DFT results

MACE-MPA-0 (machine-learned potential) predicts that Pt$_{4}$Ag$_{4}$MgPb$_{3}$ (Pmm2, #25) (remark: doubtful: the cell and its end members may not have kept one structure) has an energy of mixing from PtAgPb and PtAgMg in the Imma structure of 4.767 meV/atom.
WC gives Pt$_{2}$Ag$_{2}$MgPb (Imm2, #44) (remark: doubtful: it includes the strain energy of another functional's geometry) an energy of mixing from PtAgPb and PtAgMg in the Imma structure of -5.971 meV/atom.
DFT (LDA) gives Pt$_{4}$Ag$_{4}$Mg$_{3}$Pb (Pmm2, #25) (remark: doubtful: the cell and its end members may not have kept one structure) an energy of mixing from PtAgPb and PtAgMg in the Imma structure of -13.06 meV/atom.